Simulation summary

surface-hydroxylated (-111)-oriented monoclinic HfO2 carrying 2.3 terminally bound and 2.3 bridged OH per nm², MoCl5 adsorbed, surface cell area 1.31 nm², p = 10 Pa; transition-state theory on rev-vdW-DF2//r2SCAN+rVV10 (remark: not checked against measurements; includes a rearrangement of the surface); log10 of the equilibrium site occupancy (fraction of sites) by the intact molecule at 250 °C, neglecting reactions 0.0